Simulation summary

Task: estimate the r2SCAN shifted to the HSE06 gap result for rhombohedral RhLiRb2F6 (space group R-3m).
Answer: zero-frequency electronic refractive index 1.56, high-frequency dielectric constant 2.44, RI at 589 nm 1.57, optical birefringence (λ → ∞) 0.014, birefringence at 589 nm 0.016 and Abbe number 60

Task: estimate the r2SCAN shifted to the HSE06 gap result for Na2SrMg(PO4)2 (space group P21/c).
Answer: zero-frequency electronic refractive index 1.61, high-frequency dielectric constant 2.60, RI at 589 nm 1.62, optical birefringence (λ → ∞) 0.009, birefringence at 589 nm 0.009 and Abbe number 81

Task: estimate the r2SCAN+rVV10 shifted to the HSE06 gap result for (NO2)2(S3O10) (space group Cc).
Answer: zero-frequency electronic refractive index 1.63, high-frequency dielectric constant 2.64, RI at 589 nm 1.65, optical birefringence (λ → ∞) 0.239, birefringence at 589 nm 0.253 and Abbe number 43

Q: What does r2SCAN shifted to the HSE06 gap give for hexagonal GaYO3 (space group P63cm)?
A: The zero-frequency electronic refractive index is 1.91, the high-frequency dielectric constant is 3.64, the RI at 589 nm is 1.94, the optical birefringence (λ → ∞) is 0.007, the birefringence at 589 nm is 0.007 and the Abbe number is 43.

Q: What does r2SCAN+rVV10 shifted to the HSE06 gap give for orthorhombic InCdTl2Cl5 (space group Immm)?
A: The zero-frequency electronic refractive index is 1.99, the high-frequency dielectric constant is 3.96, the RI at 589 nm is 2.06, the optical birefringence (λ → ∞) is 0.046, the birefringence at 589 nm is 0.051 and the Abbe number is 20.

Task: estimate the r2SCAN shifted to the HSE06 gap result for monoclinic Ta4Ti4Ba3O21 (space group C2/c).
Answer: zero-frequency electronic refractive index 2.16, high-frequency dielectric constant 4.65, RI at 589 nm 2.22, optical birefringence (λ → ∞) 0.026, birefringence at 589 nm 0.027 and Abbe number 24

Task: estimate the r2SCAN+U shifted to the HSE06 gap result for monoclinic Mo2Cr2LaSr3O12 (space group Pm).
Answer: zero-frequency electronic refractive index 2.53, high-frequency dielectric constant 6.39, RI at 589 nm 2.17, optical birefringence (λ → ∞) 0.106, birefringence at 589 nm 0.054 and absorption threshold for vertical transitions at α = 1 μm⁻¹ 1.22 eV

Task: estimate the r2SCAN+rVV10 shifted to the HSE06 gap result for monoclinic EuGe2I6 (space group C2/m).
Answer: zero-frequency electronic refractive index 2.28, high-frequency dielectric constant 5.21, RI at 589 nm 2.40, optical birefringence (λ → ∞) 0.107, birefringence at 589 nm 0.150 and absorption threshold for vertical transitions at α = 1 μm⁻¹ 2.69 eV

Task: estimate the r2SCAN+U shifted to the HSE06 gap result for rhombohedral VCaNa2Cl6 (space group R3).
Answer: zero-frequency electronic refractive index 1.66, high-frequency dielectric constant 2.77, RI at 589 nm 1.69, optical birefringence (λ → ∞) 0.000, birefringence at 589 nm 0.000 and Abbe number 46

Task: estimate the r2SCAN shifted to the HSE06 gap result for Li2SmErSe4 (space group P2/m).
Answer: zero-frequency electronic refractive index 2.48, high-frequency dielectric constant 6.17, RI at 589 nm 2.67, optical birefringence (λ → ∞) 0.114, birefringence at 589 nm 0.157 and absorption threshold for vertical transitions at α = 1 μm⁻¹ 3.33 eV

Q: What does r2SCAN+U+rVV10 shifted to the HSE06 gap give for tetragonal MnRbI2Cl (space group P4/mmm)?
A: The zero-frequency electronic refractive index is 1.96, the high-frequency dielectric constant is 3.83, the RI at 589 nm is 2.02, the optical birefringence (λ → ∞) is 0.105, the birefringence at 589 nm is 0.133 and the Abbe number is 19.

Q: What does r2SCAN+rVV10 shifted to the HSE06 gap give for monoclinic La2OCl3 (space group C2/m)?
A: The zero-frequency electronic refractive index is 2.25, the high-frequency dielectric constant is 5.05, the RI at 589 nm is 2.75, the optical birefringence (λ → ∞) is 0.092, the birefringence at 589 nm is 2.205 and the absorption threshold for vertical transitions at α = 1 μm⁻¹ is 1.79 eV.